{"compound": "C1 N3 Ti8 Tl4", "space_group": "P-3m1", "method": "DFT-r2SCAN", "formation energy [eV per atom]": -0.98}
{"compound": "rhombohedral lead metaniobate", "space_group": "R3m", "method": "r2SCAN+rVV10", "formation energy [eV per atom]": -2.64}
{"compound": "TiTaCu intermetallic", "space_group": "P4/nmm", "method": "DFT-r2SCAN", "formation energy [eV per atom]": -0.06}
{"compound": "Sc3Cu4Ge4", "space_group": "Immm", "method": "DFT-PBEsol", "formation energy [eV per atom]": -0.63}
{"compound": "hafnium tantalum nitride (Hf4TaN4)", "space_group": "I4/m", "method": "r2SCAN+rVV10", "formation energy [eV per atom]": -1.71}
{"compound": "B1 K1 O8 P2 Sr1", "space_group": "Cc", "method": "DFT-r2SCAN", "formation energy [eV per atom]": -2.74}
{"compound": "barium strontium oxide (Ba4SrO5)", "space_group": "R-3m", "method": "r2SCAN+rVV10", "formation energy [eV per atom]": -2.86}
{"compound": "Ti2GaC MAX phase", "space_group": "P63/mmc", "method": "DFT-r2SCAN", "formation energy [eV per atom]": -0.85}
{"compound": "Cu2 Ge1 S3 Te1 Zn1", "space_group": "Cm", "method": "r2SCAN+rVV10", "formation energy [eV per atom]": -0.44}
{"compound": "strontium chromium oxide (Sr5Cr5O14)", "space_group": "R-3m", "method": "DFT-r2SCAN", "formation energy [eV per atom]": -2.72}
{"compound": "magnesium chromium selenide (MgCr2Se4)", "space_group": "C2/m", "method": "DFT-r2SCAN", "formation energy [eV per atom]": -1.02}
{"compound": "N1 O5 Sc5", "space_group": "Cm", "method": "DFT-r2SCAN", "formation energy [eV per atom]": -3.24}